Computed values

| Formula | Symmetry | Method | SOC-induced valence-band spin splitting [meV] | CB spin splitting [meV] |
|---|---|---|---|---|
| Ba3(BH4)3(BO3) | Cmc21 | r2SCAN with spin–orbit coupling | 0.00 | 0.00 |